Simulation summary

Within r2SCAN, Zn₆ScHfN₆ (P3̄m1) is found to have a modulus of rigidity (G) of 80 GPa and a Young's modulus of 208 GPa. Within r2SCAN, V5Ga2C3 (R-3m) is found to have a λ⟨ω²⟩ (r2SCAN, with any SOC correction) of 669 meV² and an Allen-Dynes logarithmic average frequency ω_ln (r2SCAN, any SOC correction included) of 37.2 meV.